Calculated properties

Formula & Case & Theory & Remark & Bader net atomic charge of the reacting Pt at the saddle point [e] & Bader net atomic charge of the reacting Ru at the saddle point [e] & Bader net atomic charge of the reacting C at the saddle point [e] \\
\hline
bare Pt(111) & reaction RuCpEt(CO)2 → Ru(C5H5)(CO)2* + Et* (RuCpEt(CO)2 = dicarbonyl(cyclopentadienyl)(ethyl)ruthenium), 1.07 nm² cell & r2SCAN+rVV10 & its electronic state is in doubt & 0.01 & 0.77 & -0.24 \\